First-principles data

monoclinic ZrO2 [No. 14], Rh(Zr), charge +1, spin 1, about C1 symmetry, nucleus: O with 1 Rh at 2.14 Å and 3 Zr at 2.17 to 2.45 Å, 2.14 Å from the atom with the most spin by DD-PBE0 on HSE06 geometries → isotropic ¹⁷O hyperfine coupling a -2.22 MHz, axial ¹⁷O hyperfine coupling b (A∥ = a + 2b) -3.40 MHz, quadrupole coupling eQVzz/h of ¹⁷O -4.50 MHz, net spin on the atom (in its Voronoi cell) 0.030 electrons
alpha-Al2O3 [No. 167], Mg(Al)–Mg(Al) center, charge +1, spin 3/2, about C1 symmetry, nucleus: O with 4 Al at 1.87 to 2.14 Å, 2.46 Å from the atom with the most spin by DD-PBE0 on HSE06 geometries (remark: the ground state is unsure) → isotropic ¹⁷O hyperfine coupling a -9.65 MHz, axial ¹⁷O hyperfine coupling b (A∥ = a + 2b) -9.47 MHz, quadrupole coupling eQVzz/h of ¹⁷O -1.45 MHz, net spin on the atom (in its Voronoi cell) 0.193 electrons
C-type Y2O3, Ca(Y)–F(O) center, charge -1, spin 1/2, on the Y site with 6 O at a mean 2.28 Å, about C1 symmetry, nucleus: O with 4 Y at 2.21 to 2.28 Å, 2.25 Å from the atom with the most spin by r²SCAN on HSE06 geometries (remark: in a test radical the isotropic part was over 25% off the all-electron value) → isotropic ¹⁷O hyperfine coupling a -16.5 MHz, axial ¹⁷O hyperfine coupling b (A∥ = a + 2b) -3.96 MHz
tetragonal GeO2, Al(Ge)–N(O) center, charge +1, spin 1/2, about C1 symmetry, nucleus: O with 3 Ge at 1.88 to 1.92 Å, 2.98 Å from the atom with the most spin by DD-PBE0 on HSE06 geometries (remark: this charge is never the stable one) → isotropic ¹⁷O hyperfine coupling a -2.13 MHz, axial ¹⁷O hyperfine coupling b (A∥ = a + 2b) -1.71 MHz, quadrupole coupling eQVzz/h of ¹⁷O 7.99 MHz, net spin on the atom (in its Voronoi cell) 0.009 electrons
hafnon (HfSiO4), Sn(Hf), charge +1, spin 1/2, about C1 symmetry, nucleus: O with 1 Si at 1.66 Å and 1 Hf at 2.12 Å, with the most spin by r²SCAN on HSE06 geometries (remark: in a test radical the isotropic part was over 25% off the all-electron value) → isotropic ¹⁷O hyperfine coupling a -76.9 MHz, axial ¹⁷O hyperfine coupling b (A∥ = a + 2b) -79.6 MHz
sinoite (Si2N2O), Ni(Si), charge -1, spin 3/2, about C1 symmetry, nucleus: O with 2 Si at 1.62 to 1.63 Å, 4.33 Å from the atom with the most spin by HSE → isotropic ¹⁷O hyperfine coupling a -0.81 MHz, axial ¹⁷O hyperfine coupling b (A∥ = a + 2b) -0.44 MHz, quadrupole coupling eQVzz/h of ¹⁷O -5.18 MHz, field-gradient asymmetry η 0.07, net spin on the atom (in its Voronoi cell) 0.007 electrons, net p spin on the atom (in its PAW sphere) 0.005 electrons
α-quartz SiO2 [No. 154], Ge(Si)–S(O) center, charge -1, spin 1/2, about C1 symmetry, nucleus: O with 1 Si at 1.59 Å and 1 Ge at 1.81 Å, 1.81 Å from the atom with the most spin by DD-PBE0 on HSE06 geometries (remark: a lower, rearranged state exists) → isotropic ¹⁷O hyperfine coupling a -34.2 MHz, axial ¹⁷O hyperfine coupling b (A∥ = a + 2b) -4.66 MHz, quadrupole coupling eQVzz/h of ¹⁷O -5.70 MHz, net spin on the atom (in its Voronoi cell) 0.027 electrons
β-Ga2O3 [C2/m], Ca on Ga's site next to Zr on Ga's site, charge +1, spin 1/2, on the Ga site with 6 O at a mean 2.00 Å and the Ga site with 6 O at a mean 2.00 Å, about C1 symmetry, nucleus: O with 3 Ga at 1.84 to 1.97 Å, 2.77 Å from the atom with the most spin by DD-PBE0 on HSE06 geometries → isotropic ¹⁷O hyperfine coupling a -13.9 MHz, axial ¹⁷O hyperfine coupling b (A∥ = a + 2b) -10.8 MHz, quadrupole coupling eQVzz/h of ¹⁷O 4.27 MHz, net spin on the atom (in its Voronoi cell) 0.059 electrons
MgO [Fm-3m], Ti on Mg's site next to a vacancy of Mg, charge +2, spin 1, about C2v symmetry, nucleus: O with 5 Mg at 2.13 to 2.24 Å, with the most spin, mean of 2 alike by HSE (remark: HSE06, which gave the structure, may spread the hole too far) → isotropic ¹⁷O hyperfine coupling a -22.7 MHz, axial ¹⁷O hyperfine coupling b (A∥ = a + 2b) -55.9 MHz, quadrupole coupling eQVzz/h of ¹⁷O -14.1 MHz, field-gradient asymmetry η 0.04, net spin on the atom (in its Voronoi cell) 0.757 electrons, net s spin on the atom (in its PAW sphere) 0.011 electrons
m-HfO2, Sr(Hf)–Ta(Hf) center, charge -2, spin 1/2, about C1 symmetry, nucleus: O with 3 Hf at 2.06 to 2.33 Å and 1 Ta at 2.29 Å, 2.29 Å from the atom with the most spin by PBEsol on HSE06 geometries → isotropic ¹⁷O hyperfine coupling a 0.53 MHz, axial ¹⁷O hyperfine coupling b (A∥ = a + 2b) -3.45 MHz, net spin on the atom (in its Voronoi cell) 0.040 electrons
ZrHfO4 [No. 7], C(O)–F(O) center, polar orthorhombic phase, Hf and Zr in alternate (001) planes, charge 0, spin 1/2, on the O site with 1 Hf and 2 Zr at a mean 2.11 Å and the O site with 2 Hf and 2 Zr at a mean 2.19 Å, about C1 symmetry, nucleus: O with 2 Hf at 2.07 to 2.12 Å and 1 Zr at 2.14 Å, 4.3 Å from the atom with the most spin by r²SCAN on HSE06 geometries (remark: this charge is never the stable one; in a test radical the isotropic part was over 25% off the all-electron value) → isotropic ¹⁷O hyperfine coupling a -11.6 MHz, axial ¹⁷O hyperfine coupling b (A∥ = a + 2b) -3.42 MHz
hexagonal La2O3 [P-3m1], Ti on La's site, charge +2, spin 1/2, about Cs symmetry, nucleus: O with 4 La at 2.37 to 2.44 Å, 2.96 Å from the atom with the most spin, mean of 2 alike by HSE → isotropic ¹⁷O hyperfine coupling a -2.18 MHz, axial ¹⁷O hyperfine coupling b (A∥ = a + 2b) -3.42 MHz, quadrupole coupling eQVzz/h of ¹⁷O -0.58 MHz, field-gradient asymmetry η 0.18, net spin on the atom (in its Voronoi cell) 0.018 electrons, net p spin on the atom (in its PAW sphere) 0.017 electrons
anatase TiO2 [I41/amd], Al on Ti's site next to Y on Ti's site, charge -1, spin 1/2, about Cs symmetry, nucleus: O with 1 Al at 2.03 Å, 1 Ti at 2.16 Å and 1 Y at 2.34 Å, with the most spin by PBEsol on HSE06 geometries (remark: this charge is never the stable one) → isotropic ¹⁷O hyperfine coupling a -28.2 MHz, axial ¹⁷O hyperfine coupling b (A∥ = a + 2b) -105 MHz, quadrupole coupling eQVzz/h of ¹⁷O -11.3 MHz, net spin on the atom (in its Voronoi cell) 0.727 electrons
bixbyite In2O3 [Ia-3], Mg on In's site next to Zr on In's site, charge +1, spin 1/2, on the In site with 6 O at a mean 2.18 Å and the In site with 6 O at a mean 2.19 Å, about C1 symmetry, nucleus: O with 4 In at 2.13 to 2.32 Å, 2.66 Å from the atom with the most spin by DD-PBE0 on HSE06 geometries → isotropic ¹⁷O hyperfine coupling a -15.9 MHz, axial ¹⁷O hyperfine coupling b (A∥ = a + 2b) -20.7 MHz, quadrupole coupling eQVzz/h of ¹⁷O -1.82 MHz, net spin on the atom (in its Voronoi cell) 0.118 electrons